Simulation summary

Compound & Symmetry & Functional & Density of states within about 0.2 eV of the Fermi energy [states/eV per atom] \\
\hline
ordered BaPdSi0.5Ge2.5 & Amm2 & OFR2 & 0.359 \\